HISS run on O interstitial at the a-SiO2/a-InGaZnO4 interface, structural model 2, host: amorphous InGaZnO4, depth from interface 2: 4.0 Å, coordination at charge +1: 2 In + 1 Zn, at charge -2: 2 In + 1 Zn (remark: one site in one model; the defect moves or rebonds away from this site; the same calculation in HSE06 missed its lab check) finished: thermodynamic charge-state transition energy (+1/0) measured from the valence band top of amorphous InGaZnO4 = 1.67 eV
TASK run on substitutional nitrogen (N_O) near the interface in an amorphous Al2O3-on-InGaZnO4 stack, both layers amorphous, 5.2 Å from interface 2 in a-Al2O3, coordinated by 3 Al (remark: one site in one model; a metastable level in HSE06; includes a wider rearrangement of the stack; not converged with the cell's size; the same calculation in HSE06 missed its lab check) finished: thermodynamic charge-state transition energy (+2/+1) measured from the valence band top of amorphous InGaZnO4 = 1.12 eV, thermodynamic charge-state transition energy (+1/0) measured from the valence band top of amorphous InGaZnO4 = 1.06 eV